Computed values

WC predicts that HfMoN in P4/nmm has an electronic density of states near the Fermi level (within about 0.2 eV) of 0.403 states/eV per atom.